formula; space group; theory; remark; G_VRH [GPa]; modulus of elasticity (Hill average) [GPa]; elastic stiffness constant C11 [GPa]; elastic stiffness constant C12 [GPa]; elastic stiffness constant C44 [GPa]
cubic TlYbBr3; Pm-3m, cubic; DFT-PBEsol; 4f levels left out; 11.79; 30.89; 64.70; 8.26; 5.97